DFT results

We ran revPBE on Ba2ZrTiO6 (P4mm) (remark: doubtful: it includes the strain energy of another functional's geometry) and found that its ΔHf is -2.99 eV per atom.

When TiMo (Pmm2, orthorhombic) is calculated with PBE, the ΔHf is -0.08 eV per atom.